Computed values

Within r²SCAN+rVV10, the ligand transfer F* + BCl3 → Cl* + BFCl2, which hands Cl to the added Al atom (originally bonded to 5 F; already with 2 Cl in place of as many F) on defective α-AlF$_3$(01-12) surface with one AlF$_3$ added as an ad-unit (periodic surface cell, 1.92 nm² in area) (remark: this method missed its lab check on barriers; a higher saddle may lie on the way; the barrier may be largely the molecule's release from another site) is found to have an activation barrier (from the adsorbed state) of 1.58 eV, a transition-state energy (relative to the separated reactants) of 0.47 eV and an overall barrier (largest rise from any state to a later one, desorption included) of 1.58 eV. Within HSE06-D3(BJ)//r²SCAN+rVV10, the reaction Si2H6(g) + Cl* → SiH3* + SiH3Cl(g) (exchange with a surface group; the two bonds swap partners) at a surface Si atom on Si(001)-(2×1)-Cl surface (slab model with a 2.36 nm² lateral cell) (remark: not checked against measurements) is found to have an activation barrier (from the adsorbed state) of 2.33 eV, a transition-state energy (relative to the separated reactants) of 2.05 eV and a reverse barrier (from the adsorbed products) of 2.35 eV. The etch step HF(g) → F (on 1 Pt) + H (on 1 Pt) (HF breaking its H-F bond) on bare Pt(111) (1.07 nm² cell) was studied in rev-vdW-DF2//r²SCAN+rVV10 (remark: not checked against measurements; its electronic state is in doubt), where its activation barrier (from the adsorbed state) equals 0.78 eV, its transition-state energy (relative to the separated reactants) equals 0.63 eV, its reverse barrier equals 0.25 eV and its overall barrier (largest rise from any state to a later one) equals 0.78 eV. The etch step (*Si)Ge(OH)3 + H2O(g) → *SiH + Ge(OH)4(g) (H2O breaking the last Ge-Si back bond; once the site has reacted with 2 H2O) on Si0.5Ge0.5(100)-(2×1), with one H on each dimer atom (at the Ge that starts bonded to O at 1.78, O at 1.79, O at 1.80 and Si at 2.39 Å, whose 2.39 Å bond breaks, 1.22 nm² cell) was studied in HSE06-D3(BJ)//r²SCAN+rVV10 with a CCSD(T) cluster correction (remark: r2SCAN+rVV10 missed its lab check on barriers; a higher saddle may lie on the way; one random arrangement of the alloy; the saddle covers only part of the step), where its activation barrier (from the adsorbed state) equals 2.02 eV and its transition-state energy (relative to the separated reactants) equals 1.62 eV. Within r²SCAN+rVV10, the reaction O-H* + Si(nBu)(OH)3 → O-Si(nBu)(OH)2* + H2O (Si(nBu)(OH)3 = butyltrihydroxysilane) on SiOCH, modeled as methylated amorphous SiO$_2$ with 2.8 Si-CH$_3$ and 1.4 OH per nm² (1.45 nm² of surface per supercell) (remark: this method missed its lab check on barriers; one patch of a glass that a learned potential made; the slab may have a lower form) is found to have an activation barrier (from the adsorbed state) of 1.35 eV and a transition-state energy (relative to the separated reactants) of 0.23 eV. The reaction H* + H* → H2(g) (recombinative desorption) at the two atoms of one dimer (Ge-H and Ge-H) on otherwise clean Ge(001)-2×1 with in-plane strain ε∥ = −1.5% (slab model with a 2.48 nm² lateral cell) was studied in rev-vdW-DF2//r²SCAN+rVV10 (remark: r2SCAN+rVV10 missed its lab check on barriers; a higher saddle may lie on the way; other bonds change too; the surface rearranged as it relaxed), where its activation barrier equals 1.70 eV and its reverse barrier (from the adsorbed products) equals 0.96 eV. The reaction SiH3CH3(g) → SiH2CH3* + H* (dissociative adsorption; SiH2CH3 goes to the Sn atom and H to the Ge atom) at neighbouring atoms of two dimers in one row (bare Ge and bare Sn) on bare Ge(001)-2×1 surface (slab model with a 2.56 nm² lateral cell) was studied in r²SCAN+rVV10 (remark: this method missed its lab check on barriers), where its activation barrier (from the adsorbed state) equals 0.78 eV, its transition-state energy (relative to the separated reactants) equals 0.28 eV, its reverse barrier equals 1.34 eV and its overall barrier (largest rise from any state to a later one) equals 0.78 eV. The reaction Si2H6(g) → SiH3* + SiH3* (dissociative adsorption; SiH3 goes to the Sb atom and SiH3 to the Si atom) at the two atoms of one dimer (bare Si and bare Sb) on 2×1-reconstructed Si(001), otherwise H-terminated (slab model with a 2.36 nm² lateral cell) was studied in HSE06-D3(BJ)//r²SCAN+rVV10 with a CCSD(T) cluster correction (remark: r2SCAN+rVV10 missed its lab check on barriers; other bonds change too; the surface rearranged as it relaxed), where its activation barrier (from the start of the path) equals 1.00 eV, its transition-state energy (relative to the separated reactants) equals 0.67 eV, its reverse barrier equals 1.02 eV and its overall barrier (largest rise from any state to a later one) equals 1.00 eV. Within optB88-vdW//r²SCAN+rVV10, the reaction C2H5S2* → C2H4S + S* + H* at a full inhibitor layer of 1,2-ethanedithiol (bound by ethanedithiol + NH2* → C2H5S2* + NH3; 3.4 per nm²) on amorphous Si$_3$N$_4$ film surface with NH$_2$ and NH site densities of 4.3 and 4.3 nm⁻², respectively (1.16 nm² of surface per supercell) (remark: r2SCAN+rVV10 missed its lab check on layers' densities and losses; its edge-sharing tetrahedra may be unusually reactive; one patch of a glass that a learned potential made; other bonds change too; the reference surface relaxed to a lower form; the slab has a lower form) is found to have an activation barrier of 2.17 eV, a reaction energy (to the adsorbed products) of 0.88 eV, a reaction energy (to the separated products) of 1.56 eV and a desorption energy of the gaseous product of 0.69 eV. Within HSE06-D3(BJ)//r²SCAN+rVV10, the reaction (O)2AlEt* + H2O → (O)2Al(OH)* + C2H6 (co-reactant's ligand exchange; following O-H* + AlEt3 → O-AlEt2* + C2H6 and then O-H* + O-AlEt2* → (O)2AlEt* + C2H6; the grafted Al is bonded to one Al, two O and one OH of the surface) on OH-terminated α-Al$_2$O$_3$(0001) with a bridging-OH coverage of 15.3 per nm² (slab model with a 1.37 nm² lateral cell) (remark: r2SCAN+rVV10 missed its lab check on barriers; a higher saddle may lie on the way; the saddle covers only a later part of the step) is found to have an activation barrier (from the adsorbed state) of 0.79 eV, a transition-state energy (relative to the separated reactants) of 0.13 eV and a reverse barrier (from the adsorbed products) of 1.37 eV. Within optB88-vdW//r²SCAN+rVV10, the reaction TiCl4 → TiCl3* + Cl* on model ruthenium native oxide, disordered RuO$_2$ on Ru(0001), OH density 3.8 per nm² (1.57 nm² of surface per supercell) (remark: r2SCAN+rVV10 missed its lab check on barriers; a lower path may exist; a structure isn't fully relaxed; its electronic state is in doubt; one patch of a glass that a learned potential made; the reference surface relaxed to a lower form) is found to have an activation barrier (from the adsorbed state) of 0.88 eV and a transition-state energy (relative to the separated reactants) of -1.28 eV. Within RPBE//r²SCAN+rVV10, the etch step *Ga + *OH + HF(g) → *Ga-F + H2O(g) (HF turning OH into H2O, with its F going to Ga) on amorphous InGaZnO$_4$ (6.9 OH/nm²) (periodic surface cell, 1.16 nm² in area) (remark: not checked against measurements; one patch of a glass that a learned potential made; the barrier may be largely the molecule's release from another site; the surface is metastable, as it has a lower form) is found to have an activation barrier (from the adsorbed state) of 0.61 eV, a transition-state energy (relative to the separated reactants) of 0.17 eV, a reverse barrier (from the adsorbed products) of 0.81 eV and an overall barrier (largest rise from any state to a later one, desorption included) of 0.61 eV. The etch step ClF3(g) → Cl (on 3 Ir) + 3 F (each on 1 Ir) (ClF3 breaking its Cl-F bond) on pristine Ir(111) surface (periodic surface cell, 1.02 nm² in area) was studied in r²SCAN+rVV10 (remark: not checked against measurements; no saddle was found), where its activation barrier (from the start of the path) equals 0.00 eV. Within optB88-vdW//r²SCAN+rVV10, the reaction SiMe3(NMe2) → SiMe3* + NMe2* (SiMe3(NMe2) = (dimethylamino)trimethylsilane) on bare WC(0001), ending in W (0.88 nm² of surface per supercell) (remark: r2SCAN+rVV10 missed its lab check on barriers; a higher saddle may lie on the way; a lower, reacted state exists; an unconfirmed saddle) is found to have an activation barrier (from the adsorbed state) of 0.74 eV. Within HSE06-D3(BJ)//r²SCAN+rVV10, the reaction HfI4 → HfI3* + I* on OH-terminated amorphous Ta$_2$O$_5$ (4.7 OH nm⁻²) (1.27 nm² of surface per supercell) (remark: r2SCAN+rVV10 missed its lab check on barriers; a lower path may exist; includes a surface proton's move; one patch of a glass that a learned potential made; the saddle covers only part of the step; the slab has a lower form) is found to have an activation barrier (from the adsorbed state) of 0.82 eV. The reaction nPrCOOH → C4H7O2* + H* (by C-H scission; nPrCOOH = butanoic acid) on bare Ru(0001) (1.01 nm² cell) was studied in r²SCAN+rVV10 (remark: this method missed its lab check on barriers), where its activation barrier (from the adsorbed state) equals 0.24 eV and its transition-state energy (relative to the separated reactants) equals -1.03 eV.